compound  symmetry  method  result  experimental value
CaN2  I4/mmm  PBEsol  density 3.05 g/cm³; states at Fermi level 0.42 per eV per atom  -
CdKN3O6  R3  r2SCAN  density 3.20 g/cm³; energy above competing phases 112 meV/atom; cohesive energy 3.73 eV/atom  -
AuLi3Se2  R-3c  r²SCAN+rVV10  density 5.41 g/cm³; energy above competing phases 50 meV/atom; cohesive energy 3.38 eV/atom  -
N7Si5  P-1  r2SCAN  density 3.24 g/cm³; energy above competing phases 43 meV/atom; cohesive energy 5.94 eV/atom  -
LiO3Sc2  C2/m  r2SCAN  density 3.89 g/cm³; energy above competing phases 56 meV/atom; cohesive energy 6.21 eV/atom; states at Fermi level 0.33 per eV per atom  -
Li4(BH4)Cl3  Cc  r2SCAN  density 1.45 g/cm³; cohesive energy 3.36 eV/atom  -
Ac3Ge2S3  I4/mmm  r²SCAN+rVV10  density 6.89 g/cm³; cohesive energy 5.38 eV/atom; states at Fermi level 0.454 per eV per atom  -
CdIn2PdPt2  Cmmm  r²SCAN+rVV10  density 11.54 g/cm³; energy above competing phases 60 meV/atom; cohesive energy 4.38 eV/atom; states at Fermi level 0.34 per eV per atom  -
CaHF  P4/nmm  r2SCAN  density 2.49 g/cm³; energy above competing phases 16 meV/atom; cohesive energy 4.21 eV/atom  -
BaBi3Po6  R-3m  r²SCAN+rVV10  density 8.77 g/cm³; energy above competing phases 111 meV/atom; cohesive energy 2.84 eV/atom; states at Fermi level 0.82 per eV per atom  -
Ge2P2S  Cmc21  r2SCAN  density 3.63 g/cm³; cohesive energy 3.58 eV/atom  -
CGaMo2 MAX phase  -  r2SCAN  density 8.58 g/cm³; energy above competing phases 45 meV/atom; cohesive energy 5.55 eV/atom; states at Fermi level 0.54 per eV per atom  density 8.79 g/cm³ (theoretical density from lattice parameters)
IK3N2O4  C2/m  r2SCAN  density 2.36 g/cm³; energy above competing phases 23 meV/atom  -
CsP5  Imm2  r2SCAN  density 2.30 g/cm³; energy above competing phases 81 meV/atom; cohesive energy 3.20 eV/atom  -
Nd3InC  Pm-3m  r2SCAN  density 6.87 g/cm³; energy above competing phases -40 meV/atom; states at Fermi level 0.30 per eV per atom  -
K6O7Si2  P21/c  r2SCAN  density 2.63 g/cm³; cohesive energy 4.66 eV/atom  -